C₁₄H₁₀Cl₂O₂ (space group P1̄)
functional: r2SCAN with spin–orbit coupling
valence-band spin splitting Δ_v: 0.00 meV
valence-band spin-splitting constant: 0.00 eV Å
conduction-band spin splitting: 0.00 meV
conduction band spin splitting parameter α_c: 0.00 eV Å

BaSiO₃ (barium metasilicate) (space group P1̄)
functional: r2SCAN with spin–orbit coupling
valence-band spin splitting Δ_v: 0.00 meV
valence-band spin-splitting constant: 0.00 eV Å
conduction-band spin splitting: 0.00 meV
conduction band spin splitting parameter α_c: 0.00 eV Å

Tl2HfO3 (space group P21/m)
functional: r2SCAN with spin–orbit coupling
valence-band spin splitting Δ_v: 0.00 meV
valence-band spin-splitting constant: 0.00 eV Å
conduction-band spin splitting: 0.00 meV
conduction band spin splitting parameter α_c: 0.00 eV Å

Lu₄Ca₃O₉ (space group R3)
functional: r2SCAN with spin–orbit coupling
valence-band spin splitting Δ_v: 0.00 meV
conduction-band spin splitting: 0.00 meV

RbHg2InTe4 (space group I222)
functional: r2SCAN with spin–orbit coupling
valence-band spin splitting Δ_v: 8 meV
valence-band spin-splitting constant: 0.24 eV Å
conduction-band spin splitting: 0.00 meV
conduction band spin splitting parameter α_c: 0.09 eV Å

MoWTeSe₃ (space group P3m1)
functional: r2SCAN with spin–orbit coupling
valence-band spin splitting Δ_v: 400 meV
conduction-band spin splitting: 6 meV

ZnRa₂Sb₂ (space group Ibam)
functional: r2SCAN with spin–orbit coupling
valence-band spin splitting Δ_v: 0.00 meV
valence-band spin-splitting constant: 0.00 eV Å
conduction-band spin splitting: 0.00 meV
conduction band spin splitting parameter α_c: 0.00 eV Å

Cs₂GeB₄S₉ (space group C2)
functional: r2SCAN with spin–orbit coupling
valence-band spin splitting Δ_v: 0.00 meV
conduction-band spin splitting: 0.00 meV

Rb₃SeF₇ (space group P4/mbm)
functional: r2SCAN with spin–orbit coupling
valence-band spin splitting Δ_v: 0.00 meV
valence-band spin-splitting constant: 0.00 eV Å
conduction-band spin splitting: 0.00 meV
conduction band spin splitting parameter α_c: 0.00 eV Å

SnIn₂TeO₈ (space group Cmmm)
functional: r2SCAN with spin–orbit coupling
valence-band spin splitting Δ_v: 0.00 meV
valence-band spin-splitting constant: 0.00 eV Å
conduction-band spin splitting: 0.00 meV
conduction band spin splitting parameter α_c: 0.00 eV Å

BeCdSe₂ (space group Pmc2₁)
functional: r2SCAN with spin–orbit coupling
valence-band spin splitting Δ_v: 0.00 meV
valence-band spin-splitting constant: 0.16 eV Å
conduction-band spin splitting: 0.00 meV
conduction band spin splitting parameter α_c: 0.05 eV Å

PtMgY₂O₆ (space group R3)
functional: r2SCAN with spin–orbit coupling
valence-band spin splitting Δ_v: 28 meV
valence-band spin-splitting constant: 0.20 eV Å
conduction-band spin splitting: 1 meV
conduction band spin splitting parameter α_c: 0.06 eV Å